Computed values

We ran r2SCAN meta-GGA on Y6Ge2SiS14 (P3) and found that its density is 3.93 g/cm³, its energy above competing phases is 26 meV/atom and its cohesive energy is 5.14 eV/atom. We ran r2SCAN meta-GGA on RhPt2P6 (Pbca) and found that its density is 8.07 g/cm³, its energy above competing phases is 53 meV/atom, its cohesive energy is 4.84 eV/atom and its states at Fermi level is 0.41 per eV per atom. When MgNi18Pt33Ag8 (P-3m1) is calculated with r2SCAN meta-GGA, the density is 16.11 g/cm³, the cohesive energy is 5.06 eV/atom and the states at Fermi level is 0.585 per eV per atom. When LaAg2Sb2 (Cmcm) is calculated with r2SCAN+rVV10, the density is 8.09 g/cm³, the energy above competing phases is 39 meV/atom, the cohesive energy is 3.88 eV/atom and the states at Fermi level is 0.31 per eV per atom. We ran r2SCAN meta-GGA on EuLu6ZrMo12O48 (P1) and found that its density is 3.92 g/cm³, its energy above competing phases is 8 meV/atom and its cohesive energy is 6.17 eV/atom. We ran r2SCAN+rVV10 on K47Mg8Hg2I63 (C2) and found that its density is 3.24 g/cm³, its energy above competing phases is 46 meV/atom and its cohesive energy is 2.78 eV/atom. We ran r2SCAN meta-GGA on Ti7Ta2Sn2C6As2 (P2/m) and found that its density is 7.38 g/cm³, its energy above competing phases is 58 meV/atom, its cohesive energy is 6.44 eV/atom and its states at Fermi level is 0.41 per eV per atom. We ran r2SCAN+rVV10 on AcGe2 (P6/mmm) and found that its density is 7.92 g/cm³, its energy above competing phases is 46 meV/atom, its cohesive energy is 4.68 eV/atom and its states at Fermi level is 0.58 per eV per atom. We ran r2SCAN meta-GGA on BiZr7W16O64 (P1) and found that its density is 5.12 g/cm³, its energy above competing phases is 59 meV/atom and its cohesive energy is 6.55 eV/atom. When CsSrRu4As4 (P4/nmm) is calculated with r2SCAN meta-GGA, the density is 6.90 g/cm³, the energy above competing phases is 5 meV/atom, the cohesive energy is 4.55 eV/atom and the states at Fermi level is 0.44 per eV per atom. When HfTiWGa4 (I-4m2) is calculated with r2SCAN meta-GGA, the density is 10.23 g/cm³, the energy above competing phases is 66 meV/atom, the cohesive energy is 4.70 eV/atom and the states at Fermi level is 0.25 per eV per atom. We ran r2SCAN meta-GGA on Li6GaAl(O2)8 (C2/m) and found that its density is 3.14 g/cm³, its energy above competing phases is 188 meV/atom and its states at Fermi level is 0.29 per eV per atom. We ran r2SCAN meta-GGA on NaLa12Sn2VO24 (R-3) and found that its density is 5.83 g/cm³, its energy above competing phases is 79 meV/atom and its cohesive energy is 6.45 eV/atom. When AlGeSe (R-3m) is calculated with r2SCAN+rVV10, the density is 4.08 g/cm³, the energy above competing phases is 12 meV/atom and the cohesive energy is 4.08 eV/atom. We ran r2SCAN+U on MnTi23O48 (Cm) and found that its density is 3.73 g/cm³ and its energy above competing phases is 14 meV/atom. When Bi3SbS6 (Pm) is calculated with r2SCAN meta-GGA, the density is 5.89 g/cm³, the energy above competing phases is 28 meV/atom and the cohesive energy is 3.08 eV/atom. We ran r2SCAN meta-GGA on MgTiNb7Ge4C6 (Pm) and found that its density is 6.55 g/cm³, its energy above competing phases is 69 meV/atom, its cohesive energy is 6.46 eV/atom and its states at Fermi level is 0.37 per eV per atom. We ran r2SCAN meta-GGA on γ-CuTi-type TiAg and found that its density is 7.55 g/cm³, its energy above competing phases is -11 meV/atom, its cohesive energy is 3.83 eV/atom and its states at Fermi level is 0.33 per eV per atom. When CsGaC9Te2 (Fmmm) is calculated with DFT-LDA, the density is 3.98 g/cm³, the energy above competing phases is 41 meV/atom and the states at Fermi level is 0.04 per eV per atom. We ran r2SCAN meta-GGA on Ca2Ir3Ga (R-3m) and found that its density is 11.31 g/cm³, its energy above competing phases is 18 meV/atom, its cohesive energy is 5.32 eV/atom and its states at Fermi level is 0.65 per eV per atom. Experimentally, RhBi (P63/mmc) has a density of 12.5 g/cm³ (X-ray). We ran r2SCAN meta-GGA on RhBi (P4/nmm) and found that its density is 9.79 g/cm³, its energy above competing phases is 92 meV/atom, its cohesive energy is 3.96 eV/atom and its states at Fermi level is 0.28 per eV per atom. When Zr2N2Te (P21/m) is calculated with r2SCAN+D4, the density is 6.14 g/cm³ and the energy above competing phases is 6 meV/atom. We ran r2SCAN meta-GGA on TaNi5Te2 (I4/mmm) and found that its density is 8.96 g/cm³, its energy above competing phases is 2 meV/atom, its cohesive energy is 4.74 eV/atom and its states at Fermi level is 0.56 per eV per atom. We ran r2SCAN+rVV10 on Dion–Jacobson CsBa2Ta3O10 and found that its density is 7.50 g/cm³, its energy above competing phases is -1 meV/atom and its cohesive energy is 6.90 eV/atom. We ran r2SCAN+rVV10 on Na2ZnSi5 (I-42d) and found that its density is 2.79 g/cm³, its energy above competing phases is 4 meV/atom and its cohesive energy is 3.54 eV/atom. When Rb2Ba2Te3 (I213) is calculated with r2SCAN+rVV10, the density is 4.76 g/cm³, the energy above competing phases is 38 meV/atom and the cohesive energy is 3.63 eV/atom. We ran r2SCAN meta-GGA on Sr4VO6 (R-3c) and found that its density is 5.16 g/cm³ and its cohesive energy is 5.59 eV/atom. When Co3Si (Cmcm) is calculated with r2SCAN meta-GGA, the density is 8.11 g/cm³, the cohesive energy is 4.94 eV/atom and the states at Fermi level is 0.472 per eV per atom. We ran DFT (PBEsol) on Pd6InBBi (F-43m) and found that its density is 11.61 g/cm³, its energy above competing phases is 42 meV/atom and its states at Fermi level is 0.55 per eV per atom. When Zr3PS4 (R-3m) is calculated with DFT (PBEsol), the density is 4.24 g/cm³, the energy above competing phases is 68 meV/atom and the states at Fermi level is 0.21 per eV per atom. When Rb2CoTe3O12 (P-1) is calculated with r2SCAN+U, the density is 4.60 g/cm³ and the energy above competing phases is -32 meV/atom. We ran r2SCAN meta-GGA on Er2O2(CN2) (P-3m1) and found that its density is 7.20 g/cm³ and its energy above competing phases is -68 meV/atom.